Calculated properties

MgCdSe2 (I-42d), (110) slab, 8.5 Å film; GGA-PBEsol; computed minimum direct energy gap: 2.032 eV
Hf2PtCu, (110)-oriented film, about 9 Å thick, with Zn for the outermost Cu; GGA-PBE; near-Fermi-level density of states (DOS, window half-width ≈ 0.2 eV): 0.969 states/eV per atom
WMoSeTe3 (P3m1); r²SCAN; computed largest spacing between adjacent energy levels near the Fermi level: 0.693 eV; computed energy gap between occupied and unoccupied states: 0.693 eV
W2S3Se (P-3m1), neutral vacancy on the W sublattice (next to 3 S and 3 Se), 36-atom cell, from the pure elements; r2SCAN+D3(BJ); formation enthalpy: 5.51 eV
WHf3Se8 (Pmm2); optB88-vdW; near-Fermi-level density of states (DOS, window half-width ≈ 0.4 eV): 0.406 states/eV per atom
MgCdZn2S4 (P3m1); GGA-PBE (remark: doubtful: it includes the strain energy of another functional's geometry); formation energy from the elements: -0.87 eV per atom
BaSr2Ti3O9 (P-3m1); LAK (remark: doubtful: it includes the strain energy of another functional's geometry); formation energy from the elements: -3.48 eV per atom
Ge4Te3Se, substitutional Sb impurity at the Te site (site 2 of 2) in a sheet, 8.33% Sb; GGA-PBE; computed largest spacing between adjacent energy levels near the Fermi level: 0.697 eV; computed energy gap between occupied and unoccupied states: 0.000 eV